Calculated properties

ZrHfO₄ in Pc, monoclinic, W on the Hf site (W(Hf)), total spin moment of 3 μB in the -1 charge state and 2 μB in the -2 charge state by DFT-r2SCAN (remark: one charge is never the lowest (negative U); from an extrapolated curve; such barriers missed their lab check, and real ones can be far lower) → classical capture barrier from the configuration-coordinate curves (electron capture at charge -1) 0.13 eV, Marcus capture barrier (electron capture at charge -1) 0.14 eV
H₂PO₄⁻-assisted hydrolysis of the Si–O bond in Si(OH)₂F-OSi(OH)₃ (SiO₂ cluster model) in aqueous solution, 3 added explicit waters, c(etchant) = 1 mol/L, associative path instead of the lowest path located by r2SCAN-D4/SMD//B3LYP-D4 (remark: this method missed its lab check) → Gibbs energy barrier at 25 °C (largest rise from the reactants or any minimum reached first) 61.3 kJ/mol
Zn(C₂H₅)F* → ZnF* + C₂H₅* on Ru(0001) by r2SCAN+rVV10//rev-vdW-DF2 (remark: this method puts whole depositions too far uphill) → reaction energy (each species adsorbed separately) -0.57 eV
wurtzite GaN in P63mc, interstitial Ti, in its lowest form at each charge by DFT-HSE06 (remark: not checked against measurements) → lowest principal value of the elastic dipole (positive if it expands the crystal) (charge +3, Fermi level at the valence band top) 14.3 eV, middle principal value of the elastic dipole (positive if it expands the crystal) (charge +3, Fermi level at the valence band top) 23.4 eV, highest principal value of the elastic dipole (positive if it expands the crystal) (charge +3, Fermi level at the valence band top) 23.6 eV